Calculated properties

Compound	Space group	Theory	Hill shear modulus [GPa]	Young's modulus (Voigt–Reuss–Hill average) [GPa]	Elastic constant C<sub>11</sub> [GPa]	Elastic constant C<sub>12</sub> [GPa]	Elastic constant C<sub>13</sub> [GPa]	Elastic constant C<sub>33</sub> [GPa]
Zn<sub>2</sub>CdMg<sub>3</sub>S<sub>6</sub>	No. 156	PET-MAD-S 1.6+D3(BJ) (machine-learned potential)	21.31	57.61	93.95	51.06	45.63	110.0